Simulation summary

compound	symmetry	theory	result
AuPdSr$_2$As$_2$	P$\bar{6}$m2	PBEsol + spin-orbit coupling	plasma energy 3.6 eV; root mean square Fermi speed 0.72 ×10⁶ m/s; coupling weighted logarithmic mean phonon energy 12 meV; coupling weighted root mean square phonon energy 15 meV; lambda times mean square phonon energy 54 meV²; phonon energy below which half of lambda lies 11 meV
HfTiN2	P4/mmm	PBEsol + spin-orbit coupling	plasma energy (a) 7.9 eV; plasma energy (c) 7.9 eV
AlZn$_2$CaSi	Imm2	DFT-r2SCAN	plasma energy 4.8 eV; root mean square Fermi speed 0.88 ×10⁶ m/s; states of both spins at Fermi level 0.21 per eV per atom; electron phonon coupling lambda 0.27; transport electron phonon coupling 0.26; phonon energy below which half of the transport coupling lies 19 meV
Y4CN	Imma	DFT-r2SCAN	plasma energy 2.6 eV; root mean square Fermi speed 0.31 ×10⁶ m/s; coupling weighted logarithmic mean phonon energy 22 meV; coupling weighted root mean square phonon energy 29 meV; lambda times mean square phonon energy 250 meV²; phonon energy below which half of lambda lies 20 meV